r2SCAN+rVV10 predicts that the band of the Hf-O stretch of OH bonded to Hf (mixed with the bend of OH bonded to Hf and Si; the 2nd highest in wavenumber of 3 such; one mode per cell) at the reacting site after the step O-Hf(C5H5)(OH)2* + H2O → O-Hf(OH)3* + CpH (earlier: HfCp(NMe2)3 binds at O-H and loses NMe2 as HNMe2, then H2O replaces the grafted group's NMe2 with OH, releasing HNMe2 (twice)) on (101) surface of α-cristobalite SiO2 with 4.9 Q³ silanols/nm² (1.6 nm² cell) (remark: not checked against measurements; the product may have lower forms; less sure, as it couples to atoms that were held) has a surface-normal component of the infrared intensity per cell of 8.3 km/mol. DFT (PBEsol) gives the band of the antisymmetric deformation of CH3 bonded to C (mixed with the scissor of CH2 bonded to two C; 3 modes per cell) at the reacting site after the step N-H* + Si(nPr)(OMe)3 → N-Si(nPr)(OMe)2* + MeOH on β-Si3N4(0001) with 6.0 NH2 and 6.0 NH per nm² (1.5 nm² cell) (remark: not checked against measurements; the product may have lower forms; rough, from few k-points) an infrared band strength per cell, summed over the two in-plane axes of 12 km/mol. DFT (PBEsol) predicts that the band of the C-Si stretch of SiH3 bonded to C (mixed with the symmetric Si-C stretch of C bonded to four Si; one mode per cell) at the reacting site after the step Si2H6(g) → SiH3* + SiH3* (at the two atoms of one dimer (bare Si and bare C)) on Si(001)-(2×1):H surface (termination intact outside the sites involved) (2.4 nm² cell) (remark: not checked against measurements; the product may have lower forms; rough, from few k-points) has an infrared band strength per cell, summed over the two in-plane axes of 170 km/mol.